First-principles data

At the r2SCAN ΔSCF on r2SCAN+rVV10 geometries level, an O atom (bonded to 2 O) of intact adsorbed O3 on aminated monoclinic HfO2(001), with 3.8 bridging NH2 and 3.8 bridging OH per nm² (coverage 0.95 per nm²) (remark: its lab check passed, but had no case like this; the surface is metastable, as it has a lower form; at best metastable, as a reacted form is lower; a bond of the surface opens) shows an initial-state part of the O 1s shift (relative to the substrate's own line) of 3.13 eV.